First-principles data

crystal, symmetry, method, opposite-spin valence band edge below the VBM [eV], onset of opposite-spin states above the bottom of the conduction band [eV]
SrPu(PO4)2, C2/m, r2SCAN+U, 0.17, 0.94
C22H18CoN2O10, P-1, r2SCAN+rVV10, 0.37, 0.01
TlYPuCl6, P-31c, r2SCAN+U, 3.95, 0.11
AgTa2F12, P-1, r2SCAN+rVV10, 0.21, 4.23
BaVMoO6, C2, r2SCAN+U, 1.64, 0.39
RbV(HPO3)2, Cmc2_1, r2SCAN+U, 1.63, 1.28
K2MnCr2Se6, C2/m, r2SCAN+rVV10, 0.14, 0.73
Rb2CrPu3O12, C2/m, r2SCAN+U, 0.63, 0.50
CuN4H12I4, C2/m, r2SCAN+U+rVV10, 0.10, 0.00
Li2PbPuCl8, P-1, r2SCAN+U, 0.13, 1.06
Cs4La3PuTe8, R-3m, r2SCAN+rVV10, 0.40, 0.68
NaLi2CuF6, R3, r²SCAN, 0.37, 5.73
orthorhombic BaPuO3, -, r2SCAN+U, 1.48, 1.14
K2Ni(H2P2O7)2·2H2O, P-1, r2SCAN+U, 0.02, 0.65
Tl4NpS4, C2/m, r2SCAN+rVV10, 0.35, 0.59
C14H16CuF6N8O6S2, P-1, r2SCAN+rVV10, 0.30, 2.51
RbHgFe2I8, P1, r2SCAN+U+rVV10, 0.09, 1.12
ZnFe5O8, I-4m2, r2SCAN+U, 1.52, 1.97
HoCrO4, I4_122, r2SCAN+U, 2.09, 0.65
Na8CmO6, P-1, r²SCAN, 0.78, 2.06
CsTiSnBr6, C2, r2SCAN+U+rVV10, 0.24, 0.68
LiCr(PO4)(OH), P-1, r2SCAN+U, 0.98, 0.76
La3UO7, Cmcm, r2SCAN+U, 1.05, 0.14
Fr2LiCr3F12, R-3m, r2SCAN+U, 1.89, 1.01
K2CdCrCl6, P2_1/c, r2SCAN+U+rVV10, 2.48, 1.10
K3WBr2Cl6, C2/m, r2SCAN+U+rVV10, 0.01, 0.56
K3NpCl7, Cm, r2SCAN+U, 0.01, 0.86
RbEuP4O12, P2_1/c, r²SCAN, 0.20, 3.79
C20H22N2NiO10S2, P-1, r2SCAN+rVV10, 0.41, 0.03
CaMg30VO32, P4/mmm, r2SCAN+U, 3.04, 0.05
RbCaNpBr6, P-31c, r2SCAN+U, 1.55, 0.85
A-type Eu2O3, -, r²SCAN, 1.03, 3.65